Computed values

Compound; System; Method; Remark; Core-level Ir 4f7/2 binding energy (from the Fermi level, calibrated to one measured line) [eV]; Core-level Ir 4f7/2 binding-energy shift (relative to the substrate's own line) [eV]
(111) surface of iridium with 25% of its fcc hollows occupied by oxygen in a 2×2 superstructure; "surface Ir atom (bonded to 2 H, O and 9 Ir, and to C of the adsorbate; 0.9 Å below the adsorbate-free surface's top heavy atom) beside reacted Ta(NMe2)5 (split into C10H28N5Ta (on Ir and O) and 2 × H (on Ir)), coverage = 0.98/nm2"; RPBE ΔSCF on r2SCAN+rVV10 geometries; "its lab check passed, but had no case like this; other products may be lower"; 60.80; -0.01